Formula  Symmetry  Case  Method  Calculated smallest direct gap [eV]  measured
rock salt lithium chloride  Fm-3m  (001) plane strained biaxially by -2%  GGA-PBE  6.287  unstrained LiCl (NaCl structure, Fm-3m): band gap = 9.4 eV